compound, space group, case, method, remark, result
cubic NbNi₅, "F-43m, No. 216", pressure: 1.5 GPa, DFT-PBEsol, -, density of states within about 0.2 eV of the Fermi level 0.752 states/eV per atom
monoclinic CuTa, "P2₁/m, No. 11", -, PET-OMat-S (machine-learned potential), -, formation energy 0.10 eV per atom
CsBaP, P4/nmm, -, MACE-MPA-0 (machine-learned potential), without LO-TO splitting, highest zone-center phonon 213 cm⁻¹
orthorhombic BaHf₂O₆Pb, "Pmm2, No. 25", "+6.75% shear, axes [001] and [010]", DFT-PBEsol, -, energy relative to the unstrained cell 14.18 meV/atom; shear stress 4.759 GPa
tetragonal AlRu₇, "I4/mmm, No. 139", -, DFT-PBEsol, -, density of states within about 0.2 eV of the Fermi level 1.118 states/eV per atom
W2MoS4Te2, Cm, -1% uniaxial strain along [010], mTASK, -, theoretical smallest direct gap 1.776 eV
orthorhombic AlCuZr, "Imma, No. 74", -, PBEsol+SOC, "doubtful: a missing or small moment may come from starting with too little spin, or none", magnetic moment 0.00 μB per atom
CdZnTe2, Pmm2, -, bond-order (force field), -, energy relative to the I-42d order 3.268 meV/atom
Zr2Si, Pnma, -1.2% biaxial strain in the (001) plane, PET-MAD-S 1.6 (machine-learned potential), -, "energy relative to the unstrained cell 3.344 meV/atom; mean in-plane stress, positive in tension -2.280 GPa"
tetragonal Al₅NbW₂, "I4/mmm, No. 139", in the Ti₂NbAl₅ lattice, DFT-r2SCAN, -, mean distance to the nearest neighbour 2.779 Å; mean distance from the W site to its 12 nearest neighbours 2.802 Å
trigonal ErO₈Rb₃V₂, "P-3m1, No. 164", in the K₃ErV₂O₈ lattice, DFT-HSE06, -, largest spin moment on one atom 2.956 μB
HfIr6Sn, Amm2, -, DFT-r2SCAN, -, volume 15.4 Å³ per atom